Calculated properties

1. InNaO [P-42m]: DFT (PBEsol) ρ$_{calc}$ 3.970 g/cc, nearest-neighbor distance averaged over all atoms 2.181 Å, unit cell dimension a 5.012 Å, unit-cell edge length c 10.24 Å, average Na-site bond length (2 nearest neighbors) 2.180 Å
2. CoNi6Al [P4/mmm]: DFT (PBEsol) ρ$_{calc}$ 8.530 g/cc, nearest-neighbor distance averaged over all atoms 2.447 Å, unit cell dimension a 3.489 Å, unit-cell edge length c 7.004 Å, average Co-site bond length (12 nearest neighbors) 2.449 Å
3. MnPt3 [P4/mmm]: DFT (PBE) (remark: not the ground state) ρ$_{calc}$ 17.56 g/cc, nearest-neighbor distance averaged over all atoms 2.774 Å, unit cell dimension a 3.923 Å, unit-cell edge length c 3.933 Å, average Pt-site bond length (12 nearest neighbors) 2.776 Å
4. Ge$_2$In$_2$O$_5$ [P-3m1, No. 164]: r2SCAN+rVV10 ρ$_{calc}$ 6.323 g/cc, nearest-neighbor distance averaged over all atoms 2.235 Å, unit cell dimension a 3.330 Å, unit-cell edge length c 12.44 Å, average In-site bond length (3 nearest neighbors) 2.070 Å
5. Ga$_2$AlN$_3$ [P6$_3$mc, No. 186]: DFT (PBEsol) ρ$_{calc}$ 5.209 g/cc, nearest-neighbor distance averaged over all atoms 1.919 Å, unit cell dimension a 3.159 Å, unit-cell edge length c 15.38 Å, average Ga-site bond length (4 nearest neighbors) 1.942 Å
6. TaNb$_2$N$_3$ [Cm, No. 8]: DFT (PBE) ρ$_{calc}$ 10.34 g/cc, nearest-neighbor distance averaged over all atoms 2.223 Å, unit cell dimension a 10.72 Å, b lattice parameter 2.914 Å, unit-cell edge length c 8.735 Å, lattice parameter β (conventional cell) 105.8 degrees
7. Cd4HgS5 [P63mc]: DFT (PBEsol) ρ$_{calc}$ 5.391 g/cc, nearest-neighbor distance averaged over all atoms 2.529 Å, unit cell dimension a 4.139 Å, unit-cell edge length c 33.66 Å [expt.: Cd4HgS5 (phase not stated): density = 5.492 g/cm³ (orthorhombic, X-ray density from lattice parameters)]
8. MnPt$_4$Ni$_3$ [P4mm, No. 99]: DFT (PBEsol) ρ$_{calc}$ 16.03 g/cc, nearest-neighbor distance averaged over all atoms 2.572 Å, unit cell dimension a 3.764 Å, unit-cell edge length c 7.397 Å, average Mn-site bond length (12 nearest neighbors) 2.654 Å